Computed values

La2Pd6B (R-3m), (0001) surface, 15.4 Å film / DFT (PBEsol) / mean density of states in a window of roughly ±0.2 eV centred on E$_F$ 0.304 states/eV per atom
Ag$_3$Cu (P4/nmm) / DFT (PBEsol) / mean density of states in a window of roughly ±0.2 eV centred on E$_F$ 0.287 states/eV per atom
S$_2$SbTe$_3$Y$_6$(010) surface (C2/m), 6.2 Å film / DFT (PBEsol) / mean density of states in a window of roughly ±0.2 eV centred on E$_F$ 0.569 states/eV per atom
GaIrRuV(110) surface (F$\bar{4}$3m), 6.4 Å film / BEEF-vdW / mean density of states in a window of roughly ±0.2 eV centred on E$_F$ 0.628 states/eV per atom / largest single-site spin moment (m$_{max}$) 0.000 μB
Ag$_2$PdY$_3$(11$\bar{2}$0) surface (P$\bar{3}$m1), 10.0 Å film / HSEsol / mean density of states in a window of roughly ±0.2 eV centred on E$_F$ 0.669 states/eV per atom
Pd$_4$Pt$_5$Ru(101) surface (P4/mmm), 10.8 Å film / DFT (PBEsol) (remark: doubtful) / mean density of states in a window of roughly ±0.2 eV centred on E$_F$ 1.768 states/eV per atom
LaRhBN (P4/nmm), (001) surface, 22.4 Å film / DFT (PBEsol) / mean density of states in a window of roughly ±0.2 eV centred on E$_F$ 0.245 states/eV per atom
Se$_8$SiTa$_4$(001) surface (F$\bar{4}$3m), 5.2 Å film / DFT (PBEsol) / mean density of states in a window of roughly ±0.2 eV centred on E$_F$ 0.647 states/eV per atom
Cu$_3$Ge(10$\bar{1}$1) surface (P6$_3$/mmc), 12.2 Å film / DFT (PBEsol) / mean density of states in a window of roughly ±0.2 eV centred on E$_F$ 0.311 states/eV per atom
Au5Cu4, (001) film, about 7 Å thick, with Li for the outermost Au / HSE06 hybrid DFT (remark: doubtful) / mean density of states in a window of roughly ±0.2 eV centred on E$_F$ 0.236 states/eV per atom
RhTi$_7$ (Immm) / DFT (PBEsol) / mean density of states in a window of roughly ±0.2 eV centred on E$_F$ 1.400 states/eV per atom / isotropic shear modulus μ (Hill approximation) 45.33 GPa / Young's modulus (Voigt–Reuss–Hill average) 121.9 GPa / ν$_H$ 0.345 / polycrystalline longitudinal sound velocity 5.803 km s⁻¹ / transverse elastic wave velocity in the polycrystal 2.823 km s⁻¹
Au$_2$Cu$_4$Pt$_3$(100) surface (C2/m), 12.0 Å film / HSE06 hybrid DFT (remark: doubtful) / mean density of states in a window of roughly ±0.2 eV centred on E$_F$ 0.242 states/eV per atom
BFeIr, (100) slab, about 8 Å thick (on the ordered crystal's own axes) / HSE06 hybrid DFT / mean density of states in a window of roughly ±0.2 eV centred on E$_F$ 0.269 states/eV per atom / spin polarization near the Fermi level 7.74 % / largest single-site spin moment (m$_{max}$) 3.201 μB
Cu$_6$La$_2$Sr(10$\bar{1}$0) surface (P6/mmm), 6.4 Å film / HSEsol / mean density of states in a window of roughly ±0.2 eV centred on E$_F$ 0.648 states/eV per atom
F$_8$Fe$_2$Mn(101) surface (I$\bar{4}$2m), 8.7 Å film / DFT (PBEsol) (remark: not the ground state) / mean density of states in a window of roughly ±0.2 eV centred on E$_F$ 0.658 states/eV per atom / spin polarization near the Fermi level -42.31 % / largest single-site spin moment (m$_{max}$) 3.758 μB
AsTiZr(100) surface (I4/mmm), 3.7 Å film / HSE06 hybrid DFT / mean density of states in a window of roughly ±0.2 eV centred on E$_F$ 0.977 states/eV per atom
IrSn$_2$, (311) slab, about 8 Å thick / HISS / mean density of states in a window of roughly ±0.2 eV centred on E$_F$ 0.563 states/eV per atom
Ti3Co2Cu (P-3m1), (10-10) surface, 7.2 Å film / BEEF-vdW / mean density of states in a window of roughly ±0.2 eV centred on E$_F$ 1.119 states/eV per atom / largest single-site spin moment (m$_{max}$) 0.000 μB
NPTi$_3$ (Cmcm) / BEEF-vdW / mean density of states in a window of roughly ±0.2 eV centred on E$_F$ 0.451 states/eV per atom
La2GaAl5 (Amm2), (010) surface, 16.5 Å film / HSE06 hybrid DFT (remark: doubtful) / mean density of states in a window of roughly ±0.2 eV centred on E$_F$ 0.390 states/eV per atom
NiCu3, (001) film, about 13 Å thick ({10-10} on the underlying hexagonal axes), with In for the outermost Cu / DFT (PBEsol) / mean density of states in a window of roughly ±0.2 eV centred on E$_F$ 0.493 states/eV per atom
ScVSb, (001) film, about 13 Å thick (on the ordered crystal's own axes), with Zr for the outermost Sc / DFT (PBEsol) / mean density of states in a window of roughly ±0.2 eV centred on E$_F$ 0.839 states/eV per atom / spin polarization near the Fermi level 2.46 % / largest single-site spin moment (m$_{max}$) 0.302 μB
CoCuSn$_6$(10$\bar{1}$0) surface (R$\bar{3}$), 7.0 Å film / DFT (PBEsol) / mean density of states in a window of roughly ±0.2 eV centred on E$_F$ 0.512 states/eV per atom
BaSn$_2$Zn (Cmcm) / mBEEF / mean density of states in a window of roughly ±0.2 eV centred on E$_F$ 0.283 states/eV per atom